ordered Al0.125Ga0.875Te0.5Se0.5, 2D sheet | MACE-MPA-0+D3(BJ) (machine-learned potential) (remark: doubtful: the cell and its end members may not have kept one structure) | alloy formation energy referenced to the corresponding Ga2TeSe and Al2TeSe sheets: -13.21 meV/atom
ordered Al0.875Ga0.125Te0.5Se0.5, 2D sheet | GGA-PBE (remark: doubtful: it includes the strain energy of another functional's geometry) | alloy formation energy referenced to the corresponding Ga2TeSe and Al2TeSe sheets: -8.949 meV/atom